DFT results

| compound | system | functional | remark | result |
|---|---|---|---|---|
| fourth transition state in the aqueous cleavage of the Si-N bond of Si(NH2)F2-NHSiH3 (a cluster model of silicon nitride) by HF | 3 further explicit waters, etchant at 1 mol/L, associative path; at this point: Si-N breaks | ωB97M-V/SMD//B3LYP-D4 | - | Wiberg bond index of the Si–N bond to the leaving group 0.05; IAO partial charge of the central Si 2.00 e; IAO charge on the leaving N -1.02 e |
| aqueous-phase [Co(C2F3O2)(H2O)5]+ | octahedral, quartet, ligand bound by 1 carboxyl O; ligand, in any protonation state: trifluoroacetate | B3LYP-D4/C-PCM with 12 explicit outer waters | - | average Co–O(carboxyl) bond length 2.130 Å; mean bond length ⟨Co–Ow⟩ 2.142 Å; hydrogen-bond number NHB (donor: solute, acceptor: outer waters) 9; number of solute–outer water hydrogen bonds with the solute as acceptor 6 |
| gas-phase reaction MgCp(OMe) → MgCp + OMe | - | PBE0-D3(BJ) | - | initial-state Mg-O bond length for the ligand that is lost 1.764 Å; total Mayer-Wiberg bond order to the leaving ligand 0.33; relaxed bond force constant k_relaxed for the bond that dissociates 350 N/m; q_Bader(LG), reactant (LG = leaving group) -0.89 e; bond snapping energy (electronic, unrelaxed fragments) 385 kJ/mol |
| amorphous InGaZnO4 (cooled at 270 K/ps) | O atom (bonded to 1 In and 2 Ga; 2.70 Å from the defect) at an O vacancy (charge +2; the missing O was bonded to 3 In and 1 Ga; nearest metals In at 2.0 Å, In at 2.2 Å, Ga at 2.8 Å, In at 2.8 Å and In at 3.5 Å) | DFT-r2SCAN | not checked against measurements; a learned potential made the glass; the structure isn't a minimum in HSE06; includes a lasting rearrangement of the glass; without the cell's charged background, about 0.2 eV higher per unit of positive charge; with the core hole its sign may differ | initial-state chemical shift of the O 1s binding energy from its mean in the defect-free film 0.42 eV; initial-state ΔBE(O 1s) vs. the same atom without the defect 0.27 eV |
| hydroxyl-terminated wurtzite ZnO(0001) with bridging OH at a surface density of 5.6 nm⁻² | surface Zn atom (bonded to 4 O; 1.3 Å below the adsorbate-free surface's top heavy atom) beside the adsorbed product of the step OH* + CF3COOH → O2CCF3* + H2O, coverage = 0.92/nm2 | r²SCAN ΔSCF on r²SCAN+rVV10 geometries | its lab check passed, but had no case like this; the slab has an unscreened polarization field; the slab's own field lowers the top's lines by roughly 0.2 eV against the substrate's; the product may have lower forms | Zn 2p3/2 binding energy shift relative to the substrate peak 0.66 eV; initial-state contribution to the substrate-referenced zinc 2p3/2 binding-energy shift 0.44 eV |
| substrate-free film of 5 cation layers cut parallel to (11-20) from a wurtzite-type GaN crystal (P63mc) | no adsorbates | HSE06 on r²SCAN+rVV10 geometries | not checked against measurements; the k-mesh can miss a band edge | E_vac − E_VBM averaged over both surfaces 6.49 eV; electron affinity referenced to the mean vacuum level of the two surfaces 3.56 eV; calculated band gap (counting any surface states) 2.93 eV |
| otherwise hydrogen-terminated Ge(110) surface | reaction SiH3* + H* → SiH2* + H2(g) (elimination from an adsorbed fragment; the group's H leaves with the other site's H) at two bonded surface atoms (Ge-SiH3 and Ge-H), 1.36 nm² supercell | HSE06-D3(BJ)//r²SCAN+rVV10 | not checked against measurements; other bonds change too | reaction energy including product desorption 1.69 eV; reaction energy, final state = products on the surface before desorption 1.62 eV; desorption energy of the gaseous product 0.08 eV |
| amorphous SiO2 with a surface Si-CH3 density of 4.1 nm⁻² | etch step (*O)3Si(CH3) + HF(g) + NH3(g) → (*O)2SiF(CH3) + *OH + NH3(g) (HF breaking the Si-O back bond, with NH3 as the proton's relay), Si site, reactant r(Si-O) = 1.61, 1.64, 1.66 Å and r(Si-C) = 1.84 Å, rupture of the 1.66 Å bond, A_cell = 1.45 nm² | HSE06-D3(BJ)//r²SCAN+rVV10 | r2SCAN+rVV10 missed its lab check on barriers; may include the release of crowding strain; one patch of a glass that a learned potential made; one site of one small amorphous model | reaction barrier measured from the adsorbed initial state 0.53 eV; transition state energy ETS referenced to the free reactants -0.68 eV; energy barrier for the back reaction from the adsorbed product complex 1.65 eV |